First-principles data

- wurtzite GaN (space group P63mc), Ga on N's site, charge +3, spin 1/2, about Cs symmetry, nucleus: Ga with 3 N at 1.85 to 1.99 Å and 1 Ga at 2.39 Å, 2.39 Å from the atom with the most spin, mean of 2 alike: HSE06 (remark: this charge is never the stable one) ⁶⁹Ga nuclear quadrupole coupling eQV_zz/h 76.0 MHz, asymmetry parameter of the electric-field-gradient (EFG) tensor 0.70, Voronoi spin population of the atom 0.060 electrons, site-projected net spin of s character (PAW sphere) 0.003 electrons, p-orbital spin population in the atom's PAW sphere 0.026 electrons, d-orbital spin population in the atom's PAW sphere 0.004 electrons